According to DFT-r2SCAN, Ge7As5 (Pbam) has a magnetization M of 0.00 μB/atom.
According to r2SCAN+rVV10, triclinic niobium trisulphide has a modulus of elasticity in shear of 28 GPa and a Young's modulus of elasticity of 70 GPa.